Calculated properties

Q: What does HSE06 give for a Sc-on-Ge substitution (Sc_Ge) in rutile GeO2 (space group P42/mnm) (charge 0, spin 1/2, about Cs symmetry, nucleus: Sc with 6 O at 1.96 to 2.16 Å, part of the defect, 2.16 Å from the atom with the most spin) (remark: transition-metal guests' couplings missed their lab check)?
A: The isotropic ⁴⁵Sc hyperfine coupling constant A_iso is -11.4 MHz and the axial anisotropic part b of the scandium-45 hyperfine tensor (A∥ = a + 2b) is 0.30 MHz.

Task: estimate the HSE06 result for Ga on Zr's site next to Sc on Zr's site in monoclinic ZrO2 (space group P21/c) (charge -1, spin 1/2, about C1 symmetry, nucleus: Sc with 7 O at 2.06 to 2.29 Å, part of the defect, 2.29 Å from the atom with the most spin) (remark: transition-metal guests' couplings missed their lab check; this charge is never the stable one).
Answer: isotropic ⁴⁵Sc hyperfine coupling constant A_iso -10.8 MHz and axial anisotropic part b of the scandium-45 hyperfine tensor (A∥ = a + 2b) 0.35 MHz

Task: estimate the r2SCAN on HSE06 geometries result for Sc on Hf's site next to interstitial Li in monoclinic HfO2 (space group P21/c) (charge +1, spin 1/2, about C1 symmetry, nucleus: Sc with 7 O at 2.04 to 2.27 Å and 1 Li at 2.43 Å, part of the defect, 2.19 Å from the atom with the most spin) (remark: transition-metal guests' couplings missed their lab check).
Answer: isotropic ⁴⁵Sc hyperfine coupling constant A_iso -11.7 MHz and axial anisotropic part b of the scandium-45 hyperfine tensor (A∥ = a + 2b) 0.43 MHz

Q: What does r2SCAN on HSE06 geometries give for a Sc-on-Mg substitution neighboring a Ti-on-Mg substitution (Sc_Mg–Ti_Mg) in rock-salt MgO (charge +1, spin 1, about C2v symmetry, nucleus: Sc with 6 O at 2.10 to 2.13 Å, part of the defect, 2.88 Å from the atom with the most spin) (remark: transition-metal guests' couplings missed their lab check)?
A: The isotropic ⁴⁵Sc hyperfine coupling constant A_iso is -11.6 MHz and the axial anisotropic part b of the scandium-45 hyperfine tensor (A∥ = a + 2b) is -3.51 MHz.

Task: estimate the HSE06 result for a Mn-on-Ga substitution neighboring a Sc-on-Ga substitution (Mn_Ga–Sc_Ga) in wurtzite GaN (charge +1, spin 3/2, about Cs symmetry, nucleus: Sc with 4 N at 2.04 to 2.12 Å, part of the defect, 3.16 Å from the atom with the most spin) (remark: transition-metal guests' couplings missed their lab check).
Answer: isotropic ⁴⁵Sc hyperfine coupling constant A_iso 2.34 MHz and axial anisotropic part b of the scandium-45 hyperfine tensor (A∥ = a + 2b) 0.68 MHz

Q: What does HSE06 give for a Sc-on-Hf substitution neighboring H at an interstitial site (Sc_Hf–H_i) in HfZrO4 (hafnium zirconium oxide) (space group Pc) (polar orthorhombic phase, Hf and Zr in alternate (001) planes, charge -1, spin 1/2, about C1 symmetry, nucleus: Sc with 7 O at 2.10 to 2.32 Å and 1 H at 2.36 Å, part of the defect, 3.77 Å from the atom with the most spin) (remark: transition-metal guests' couplings missed their lab check; this charge is never the stable one)?
A: The isotropic ⁴⁵Sc hyperfine coupling constant A_iso is -3.33 MHz and the axial anisotropic part b of the scandium-45 hyperfine tensor (A∥ = a + 2b) is -0.48 MHz.